First-principles data

single Br dopant replacing a host atom 4.2 Å under the Ru(0001) surface / BEEF-vdW on rescaled rev-vdW-DF2 geometries (remark: the same calculation in rev-vdW-DF2 missed its lab check on pure metals) / substitution energy ΔE_sub (Br source: HBr gas minus 0.5 H2, Ru sink: solid Ru): 4.32 eV
gas-phase reaction e + SnCl2(NH3) → SnCl(NH3) + Cl⁺ + 2e / B2GP-PLYP-D3(BJ)//ωB97X-D3(BJ) (remark: not checked against measurements) / 0 K thermochemical threshold energy: 17.02 eV